DFT results

r²SCAN gives the neutral Au self-interstitial (Au$_{\mathrm{i}}$) in Sr$_{2}$Au$_{3}$Zn$_{4}$Al (P$\bar{4}$m2, No. 115) (30-site supercell) a largest shift of a host atom of 2.052 Å. r²SCAN gives a neutral Cu interstitial (Cu$_{\mathrm{i}}$) in KTlCl$_{2}$ (R$\bar{3}$m, No. 166) (28-site supercell) a largest shift of a host atom of 0.483 Å. r²SCAN predicts that a neutral O interstitial (O$_{\mathrm{i}}$) in La$_{3}$SnSb$_{2}$ (Immm, No. 71) (30-site supercell) has a largest shift of a host atom of 0.477 Å. r²SCAN predicts that the neutral O self-interstitial (O$_{\mathrm{i}}$) in Ti$_{6}$Sn$_{2}$O (P$\bar{3}$m1, No. 164) (27-site supercell) has a largest shift of a host atom of 0.292 Å. r²SCAN gives a neutral Cu interstitial (Cu$_{\mathrm{i}}$) in Cd$_{7}$HgS$_{7}$Se (R3m, No. 160) (48-site supercell) a largest shift of a host atom of 0.231 Å. r²SCAN gives a neutral As-on-P antisite defect (AsP) in Ca$_{3}$As$_{2}$P (P$\bar{6}$2m, No. 189) (36-site supercell) a largest shift of a host atom of 0.055 Å. r²SCAN predicts that a neutral Pt interstitial in La3RhPt2Sn3 (P31m) (27-atom cell) has a largest shift of a host atom of 0.591 Å. r²SCAN+D3(BJ) predicts that a neutral H interstitial (H$_{\mathrm{i}}$) in Hf$_{3}$ZrSe$_{6}$Te$_{2}$ (P2/m, No. 10) (24-site supercell) has a largest shift of a host atom of 0.196 Å. PBEsol predicts that a neutral O vacancy (VO) (site 3 of 4) in LiYbW$_{2}$O$_{8}$ (P2/c, No. 13) (48-site supercell) has a largest shift of a host atom of 0.520 Å. PBEsol gives the neutral Al self-interstitial (Al$_{\mathrm{i}}$) in ordered AlSb$_{0.75}$P$_{0.25}$ (P$\bar{4}$3m, No. 215) (32-site supercell) a largest shift of a host atom of 0.201 Å. r²SCAN gives a neutral C interstitial (C$_{\mathrm{i}}$) in WMo$_{8}$ (I4/mmm, No. 139) (27-site supercell) a largest shift of a host atom of 0.355 Å. r²SCAN gives a neutral C interstitial in Ti2PdIn (P4/mmm) (32-atom cell) a largest shift of a host atom of 0.141 Å. PBEsol gives the neutral La self-interstitial (La$_{\mathrm{i}}$) in SrLaAg$_{2}$Ge$_{2}$ (P$\bar{3}$m1, No. 164) (24-site supercell) a largest shift of a host atom of 2.575 Å. r²SCAN gives a neutral C interstitial in Ca2Cu4ZnGe3 (P-4m2) (30-atom cell) a largest shift of a host atom of 0.390 Å. r²SCAN predicts that a neutral Au vacancy (VAu) (site 3 of 4) in La$_{3}$Au$_{8}$Al$_{3}$ (P$\bar{1}$, No. 2) (28-site supercell) has a largest shift of a host atom of 0.109 Å. PBEsol predicts that a neutral Cu interstitial (Cu$_{\mathrm{i}}$) in CrAs$_{2}$ (Pnn2, No. 34) (36-site supercell) has a largest shift of a host atom of 0.468 Å. r²SCAN predicts that a neutral O interstitial in PbPoMnO6 (P312) (27-atom cell) has a largest shift of a host atom of 0.114 Å. r²SCAN predicts that the neutral Sc self-interstitial (Sc$_{\mathrm{i}}$) in Sc$_{5}$In$_{2}$Al (I4/mmm, No. 139) (32-site supercell) has a largest shift of a host atom of 3.039 Å. r²SCAN predicts that a neutral Li interstitial (Li$_{\mathrm{i}}$) in In$_{6}$GaP$_{4}$As$_{3}$ (Cm, No. 8) (28-site supercell) has a largest shift of a host atom of 0.085 Å. r²SCAN predicts that a neutral F vacancy in CaMnF6 (P312) (24-atom cell) has a largest shift of a host atom of 0.659 Å. r²SCAN gives the neutral Y self-interstitial (Y$_{\mathrm{i}}$) in Y$_{3}$Zr$_{3}$TaN$_{8}$ (R$\bar{3}$m, No. 166) (60-site supercell) a largest shift of a host atom of 0.106 Å. r²SCAN gives a neutral Cu vacancy (VCu) in La$_{2}$AuCu$_{2}$ (P4/mbm, No. 127) (30-site supercell) a largest shift of a host atom of 0.172 Å. PBEsol gives a neutral Sn-on-Mg antisite defect (SnMg) (8-fold site) in Mg$_{6}$CoSn$_{2}$ (P$\bar{6}$2m, No. 189) (27-site supercell) a largest shift of a host atom of 0.062 Å. PBEsol gives a neutral H interstitial (H$_{\mathrm{i}}$) in RbMnP (P4/nmm, No. 129) (24-site supercell) a largest shift of a host atom of 0.118 Å.